polar orthorhombic (Pca21) ZrO2 with Si on 6.25% of the cation sites, clamped to the polar phase's (001) plane at +2% biaxial strain, in its own lowest orientation, one quasi-random Zr30Si2O64 cell; HSE06 on r2SCAN+rVV10 geometries (remark: not checked against measurements; the best-oriented polar phase is strongly distorted); energy relative to the monoclinic film: 68.3 meV per formula unit